At the PBEsol level, a bismuth-for-niobium substitution (BiNb) (next to 6 N) in Ta2Nb2CN3 (space group P3m1) (25% Bi) shows an average DOS within approximately ±0.4 eV of the Fermi level of 0.424 states/eV per atom.
At the rVV10 level, a 2D slab of SnPtSe4 (space group P2/m) (2 layers) shows a CBM depth below vacuum of 4.92 eV.
At the SCAN level, the (110) surface of 3C-SiC (space group F-43m) (6.2 Å film, hydrogen-capped) (remark: doubtful: it includes the strain energy of another functional's geometry) shows an E_surf with the bulk solid and H2 molecules as reference states of -0.077 J/m^2.
According to r²SCAN, the (110) surface of rock-salt ScS (space group Fm-3m) (5.5 Å film) has an electron work function of 2.74 eV.